First-principles data

Ga4B6P7O28(PO4)3 (space group P-4) by r2SCAN => formation energy -2.39 eV per atom
Nb3GeC (space group Cmcm) by r2SCAN, for the best-conducting or the mean polarisation (remark: above a zero of ε1 at 0.79 eV that is too damped to count) => energy of the lowest plasmon for the best-conducting or the mean polarisation 20.58 eV
NbOBr2 (space group C2) by r2SCAN+rVV10 => hole mass in the heaviest direction 31.76 mₑ, holes' distance to the next band at their edge 1.51 eV, electrons' least distance to the next band, among the states near their edge 0.31 eV, holes' least distance to the next band, among the states near their edge 1.16 eV, electron mass in the lightest direction within the layers 0.48 mₑ, ratio of the heaviest to the lightest electron mass within the layers 2.7
BiS2 (space group C2/m) by r2SCAN+D4 => volume 24.2 Å³ per atom
TiP2S6 (space group R3) by HSE06 => calculated band gap 2.14 eV
Li3As (space group P63/mmc) by r2SCAN => hole mass in the heaviest direction 2.15 mₑ, holes' distance to the next band at their edge 0.00 eV, electrons' least distance to the next band, among the states near their edge 3.97 eV, holes' least distance to the next band, among the states near their edge 0.00 eV, distance from the electrons' edge to the other spin's 0.00 eV, distance from the holes' edge to the other spin's 0.00 eV
LiCaN (space group Pnma) by DD-RSH-CAM => calculated band gap 2.92 eV
ZrN2 (space group I4/mcm) by r2SCAN+rVV10 => formation energy -1.05 eV per atom